Simulation summary

crystal & space group & theory & result \\
\hline
Zr$_{2}$FeGa$_{8}$ & P4/mmm & r²SCAN with spin–orbit coupling & local orbital moment on Fe for spin quantisation along the c axis 0.050 μB; orbital moment of Fe for a-axis magnetisation 0.052 μB \\
Mn$_{2}$Ir & Cmcm & DFT (r2SCAN) & ΔE$_{hull}$ 12 meV per atom \\